DFT results

Compound  Symmetry  Case  Functional  Remark  Result
hexagonal ordered Hf0.5Ti0.5N  P6_3/mmc, No. 194  (11-20)-oriented surface, slab thickness = 4.6 Å  GGA-PBEsol  -  E_surf 2.90 J m-2
monoclinic KLaSiS4  P2_1, No. 4  K-site Ca (CaK), 1-in-4 replacement  r²SCAN  -  cell length a 6.665 Å; cell length b 6.577 Å; c-axis lattice parameter 8.337 Å; ⟨dNN⟩ (dopant site, 8-fold coordination) 3.172 Å; relative change in mean atomic volume -4.893 %
trigonal SnNi2Se3 (tin nickel selenide)  P-3m1, No. 164  -  WC  -  density of electronic states g(E) within roughly 0.4 eV on either side of the Fermi level 0.550 states/eV per atom
trigonal LaAlWO6 (lanthanum aluminum tungsten oxide)  P312, No. 149  -  r²SCAN  -  electron effective mass m* 1.27 mₑ
Fe3Ir8  -  (100) film, about 8 Å thick ({510} on the underlying cubic axes), with Co for the outermost Ir  HSEsol  -  net magnetization 1.17 μB/atom
rhombohedral RbAlC2O6  R-3, No. 148  Al-site Ge (GeAl), 1-in-4 replacement  r2SCAN+rVV10  -  net spin magnetization integrated over the cell 1 Bohr magnetons; maximum spin magnetic moment on a single atom 0.285 Bohr magnetons
Cr2GaN  R3m  (11-20) surface, 8.5 Å film  HSEsol  doubtful: differences from other cells or methods may come from unequal k-meshes, smearings or other settings  maximum spin magnetic moment on a single atom 2.546 Bohr magnetons
monoclinic intermetallic FePd6Zn5  C2/m, No. 12  -  GGA-PBEsol  -  cell length a 13.24 Å; cell length b 5.707 Å; c-axis lattice parameter 4.408 Å
orthorhombic Hf4Zr2C3N3  Pmm2, No. 25  neutral N-site vacancy (VN) (site 2 of 3), 24-atom supercell, elemental reference states  LDA  doubtful: it includes the strain energy of another functional's geometry  defect formation enthalpy ΔHf 4.38 eV
hexagonal intermetallic CoIn8  P-62m, No. 189  (10-10)-oriented surface, slab thickness = 6.7 Å  HISS  -  calculated electronic band gap 0.00 eV
ThSi2-type YSi2  I41/amd  Re substituting for Si, 1 in 20  GGA-PBEsol  -  energy of substitution 0.39 eV
rhombohedral Hf4MoC3N2  R-3m, No. 166  -  r²SCAN  -  cell length a 3.219 Å; c-axis lattice parameter 39.10 Å
tetragonal intermetallic Mg5AgIn4  P4/mmm, No. 123  -  r2SCAN+SOC  -  density of electronic states g(E) within roughly 0.2 eV on either side of the Fermi level 0.350 states/eV per atom
tetragonal NdOI  P4/nmm, No. 129  -  r2SCAN+D3(BJ)  -  maximum spin magnetic moment on a single atom 2.676 Bohr magnetons
trigonal Cs2PdTeO6  P-3m1, No. 164  -  GGA-PBEsol  doubtful  hole eff. mass (directional harmonic avg.) 5.198 mₑ
monoclinic Sn7Ge4Si3  Cm, No. 8  Ge-site As (AsGe) (next to 3 Ge and 1 Sn), 1-in-12 replacement  GGA-PBEsol  -  energy of substitution 0.32 eV
monoclinic LuSeO3F  P2_1/m, No. 11  (010)-oriented surface, slab thickness = 10.3 Å  PET-OMat-S (machine-learned potential)  -  E_surf 0.43 J m-2
Ir2Rh3  P21/m  -  HSE06  -  density of electronic states g(E) within roughly 0.2 eV on either side of the Fermi level 0.868 states/eV per atom
rhombohedral ordered ScTe0.5Se0.5  R-3m, No. 166  neutral Te-site vacancy (VTe), supercell size: 28 atoms  HSE06  -  density of electronic states g(E) within roughly 0.4 eV on either side of the Fermi level 0.486 states/eV per atom
tetragonal YCoSb2 (yttrium cobalt antimonide)  P4/nmm, No. 129  (101)-oriented surface, slab thickness = 7.8 Å  HSE06  -  density of electronic states g(E) within roughly 0.2 eV on either side of the Fermi level 0.234 states/eV per atom; spin polarization near EF -16.60 %; maximum spin magnetic moment on a single atom 1.781 Bohr magnetons
FeAl5  P21/m  neutral Al vacancy (site 4 of 4), 36-atom cell, Fe-rich  HSE06  doubtful: it includes the strain energy of another functional's geometry  defect formation enthalpy ΔHf 1.95 eV
tetragonal intermetallic ScPd2In7  I4/mmm, No. 139  neutral In-site vacancy (VIn) (4-fold site), 30-atom supercell, elemental reference states  HSE06  doubtful: it includes the strain energy of another functional's geometry  defect formation enthalpy ΔHf 1.24 eV
Ti8Al5Ga  Immm  -  r²SCAN  -  formation enthalpy -0.43 eV per atom
orthorhombic intermetallic SrZnGa  Imm2, No. 44  (010)-oriented surface, slab thickness = 11.3 Å  HSE06  doubtful: it includes the strain energy of another functional's geometry  E_surf 0.82 J m-2
Fe6CoGe  R-3m  -  GGA-PBEsol  -  density of electronic states g(E) within roughly 0.4 eV on either side of the Fermi level 0.827 states/eV per atom; spin polarization near EF -21.16 %; maximum spin magnetic moment on a single atom 2.414 Bohr magnetons
hexagonal BaTiO3  -  O-site Br (BrO) (site 1 of 2), 1-in-18 replacement  r²SCAN  -  cell length a 5.800 Å; c-axis lattice parameter 14.33 Å; ⟨dNN⟩ (dopant site, 2-fold coordination) 2.777 Å; relative change in mean atomic volume 5.438 %
monoclinic Pt2SSe2Te  P2_1, No. 4  freestanding sheet, 2-layer stack  r2SCAN+rVV10  -  electron effective mass m* 0.65 mₑ
tetragonal HfTiNiSi2 (hafnium titanium nickel silicide)  I-4m2, No. 119  -  HSE06  -  calculated electronic band gap 0.00 eV
rhombohedral Cs5CuSb2 (cesium copper antimonide)  R-3m, No. 166  -  GGA-PBEsol  -  calculated electronic band gap 0.92 eV
tetragonal SmOBr  P4/nmm, No. 129  -  HSE03  doubtful  calculated electronic band gap 3.02 eV
Ba2PbRuO6  I4/m  -  r2SCAN+rVV10  -  density of electronic states g(E) within roughly 0.4 eV on either side of the Fermi level 0.139 states/eV per atom; spin polarization near EF 2.43 %; maximum spin magnetic moment on a single atom 1.838 Bohr magnetons
SrWF5  C2/c  -  r2SCAN+SOC  -  calculated widest band gap in the vicinity of the Fermi level 0.234 eV; calculated HOMO-LUMO energy gap ΔEHL 0.000 eV